First-principles data

Q: What does r²SCAN+D3(BJ) give for the S_Sn^{0} defect (site 1 of 4) in monoclinic Sn4S7Te in Pm, no. 6 (24 atoms per supercell)?
A: The average DOS within approximately ±0.4 eV of the Fermi level is 0.108 states/eV per atom.

Q: What does HSE06 give for monoclinic Ti2MnSe3S3 in Cm, no. 8 (remark: doubtful: it includes the strain energy of another functional's geometry)?
A: The formation energy is -1.1 eV per atom.

Q: What does r2SCAN give for the Te_Zn^{0} defect in orthorhombic Cd3ZnSe2Te2 in Amm2, no. 38 (32 atoms per supercell)?
A: The total spin moment m_s of the cell is 2 Bohr magnetons and the largest atomic spin magnetic moment is 0.666 Bohr magnetons.

Q: What does PET-OMat-S (machine-learned potential) give for the (11-20) face of rhombohedral Au2InSn in R3m, no. 160 (d_slab = 7.9 Å)?
A: The γ_surf is 0.5 J/m^2.

Task: estimate the r2SCAN result for monoclinic Ba3In2Bi3Sb in Cm, no. 8.
Answer: average DOS within approximately ±0.4 eV of the Fermi level 0.222 states/eV per atom and mixing energy relative to Ba3In2Bi4 and Ba3In2Sb4 in the C2/m structure 0.793 meV atom⁻¹

Task: estimate the HSE06 result for a (100) film of RbIn4I5 (about 11 Å thick ({310} on the underlying cubic axes)).
Answer: conduction band minimum below the vacuum level 2.4 eV

Task: estimate the PBEsol result for a film, in (0001) orientation, of Ti6Bi2N (ca. 14 Å thick, in the ordered crystal's own setting).
Answer: unit-cell edge length a 5.943 Å, average nearest-neighbor distance ⟨d_NN⟩ 2.248 Å and thickness d from the bottommost to the topmost atom 12.56 Å

Q: What does PBEsol give for the V_Zn^{0} defect (site 2 of 7) in rhombohedral Zn7S5SeTe in R3m, no. 160 (42-atom supercell, referenced to the pure elements)?
A: The defect formation energy is 2.4 eV.

Task: estimate the HSE06+D3 result for an ultrathin sheet of trigonal HfZr2S6 in P-31m, no. 162 (N = 3 layers).
Answer: cleavage energy 0.3 J/m^2

Q: What does HISS give for a film, in (100) orientation, of Ti7Nb3 (ca. 13 Å thick, in the ordered crystal's own setting, outermost Ti sites occupied by Zr)?
A: The average DOS within approximately ±0.2 eV of the Fermi level is 0.935 states/eV per atom.

Task: estimate the MACE-MPA-0 (machine-learned potential) result for the (110) face of triclinic Au2GeBi2 in P-1, no. 2 (d_slab = 7.7 Å).
Answer: γ_surf 0.3 J/m^2

Task: estimate the r2SCAN result for a neutral Xe interstitial in Ca2TiO4 in Fddd (28-atom cell, from the pure elements).
Answer: defect formation energy 4.5 eV

Q: What does SCAN+rVV10 give for the (001) face of tetragonal Sc2MoO6 in P4_2/mnm, no. 136 (d_slab = 4.6 Å)?
A: The E_vac − E_VBM is 4.7 eV.

Q: What does HSE06 give for the (100) face of tetragonal Cu2AlBSe4 in I-4, no. 82 (d_slab = 10.8 Å)?
A: The average nearest-neighbor distance ⟨d_NN⟩ is 2.163 Å, the height difference between the highest and lowest nuclei in the film is 11.47 Å and the shortest interatomic distance d_min is 1.869 Å.

Q: What does AK13 give for rhombohedral CaSc2MoO6 in R3, no. 146?
A: The largest atomic spin magnetic moment is 1.840 Bohr magnetons.

Q: What does r2SCAN give for the V_Ag^{0} defect (site 3 of 3) in monoclinic Mg6Ag5Sn in C2/m, no. 12 (24 atoms per supercell)?
A: The maximum host-atom displacement Δr_max is 0.077 Å.

Task: estimate the r²SCAN+D3(BJ)-ATM result for a neutral Cs vacancy in CsRbTe in F-43m (24-atom cell).
Answer: total spin moment m_s of the cell 1 Bohr magnetons and largest atomic spin magnetic moment 0.138 Bohr magnetons

Q: What does r2SCAN give for the (11-20) face of trigonal CdZn2S2Te in P3m1, no. 156 (d_slab = 6.1 Å)?
A: The conduction band minimum below the vacuum level is 3.7 eV.

Q: What does LDA give for the (0001) face of rhombohedral Fe3Ni in R-3m, no. 166 (d_slab = 6.5 Å) (remark: doubtful: it includes the strain energy of another functional's geometry)?
A: The γ_surf is 3.1 J/m^2.

Q: What does HSE06 give for a film, in (110) orientation, of MgPd2Cu (thickness ≈ 11 Å, Mn substituted for the outermost Cu)?
A: The WF is 4.2 eV.

Task: estimate the MACE-MPA-0 (machine-learned potential) result for the Te_Nb defect in monoclinic gadolinium niobate (GdNbO4) in C2/c, no. 15 (1-in-4 replacement).
Answer: substitution energy 6.3 eV

Task: estimate the N12 result for the (010) surface of GaAl2AsSb2 in Cm (8.5 Å film).
Answer: E_vac − E_VBM 4.6 eV

Task: estimate the HSE06 result for tetragonal Ru4NiAl5 in P4/mmm, no. 123 (remark: doubtful: it includes the strain energy of another functional's geometry).
Answer: formation energy -0.8 eV per atom

Q: What does PBEsol give for the (10-10) face of trigonal Y3As2Bi in P-3m1, no. 164 (d_slab = 3.6 Å)?
A: The γ_surf is 1.5 J/m^2.